DFT results

rev-vdW-DF2 predicts that Pt₂SeSTe₂ in P3m1, No. 156 (remark: doubtful: it includes the strain energy of another functional's geometry) has a mixing enthalpy with respect to P3̄m1 PtSTe and P3̄m1 PtSeTe of 4.062 meV per atom.